First-principles data

At the DFT-PBEsol level, tetragonal PbGaV<sub>4</sub> (P4/mmm) shows a R(589 nm) of 50.90 %, a refractive index n (λ = 589 nm) of 4.109, a refractive index n (λ = 193 nm) of 1.463 and an optical constant k at λ = 193 nm of 2.495.
According to DFT-PBEsol, orthorhombic Al<sub>2</sub>NiSc (Cmcm) (uniaxial strain ε = +2.4% along [100]) has a R(589 nm) of 55.50 %, a refractive index n (λ = 589 nm) of 2.965, an optical constant k at λ = 589 nm of 3.306, a refractive index n (λ = 193 nm) of 1.157 and an optical constant k at λ = 193 nm of 2.443.
At the r²SCAN-L level, hexagonal PdLa<sub>2</sub>As<sub>2</sub> (P6<sub>3</sub>/mmc) shows a R(589 nm) of 37.83 %, a refractive index n (λ = 589 nm) of 3.357, an optical constant k at λ = 589 nm of 1.617, a refractive index n (λ = 193 nm) of 1.633 and an optical constant k at λ = 193 nm of 2.145.
According to DFT-r2SCAN, tetragonal uranium diantimonide (USb<sub>2</sub>) (P4/nmm) (uniaxial strain ε = +1.5% along [100]) (remark: doubtful: the cells may be in different spin or electronic states, so their differences needn't come from the stated change) has a R(589 nm) of 51.91 %, a refractive index n (λ = 589 nm) of 3.289, an optical constant k at λ = 589 nm of 2.994, a refractive index n (λ = 193 nm) of 1.618 and an optical constant k at λ = 193 nm of 2.709.